First-principles data

ilmenite-type ZnSnO3(10-11), 8.8 Å film; rigid-ion Morse (force field); surface energy: 2.5 J/m²